Calculated properties

We ran rev-vdW-DF2 on N2O* → N2* + O* on Mo(110) precovered with 2.7 CH2CHCH2/nm² (periodic surface cell of 1.12 square nanometres) (remark: this method missed its lab check on clean surfaces' barriers) and found that its reverse barrier height, Eb,rev, from products at infinite separation on the surface is 3.05 eV and its transition-state energy relative to the gas-phase reactant is -3.17 eV.